{"compound": "SnSe2", "system": "free-standing 2D crystal", "method": "HSEsol", "VBM depth below vacuum [eV]": 6.5}
{"compound": "WMoS4", "system": "sheet, +2% biaxial strain in its plane", "method": "PBEsol", "VBM depth below vacuum [eV]": 5.8}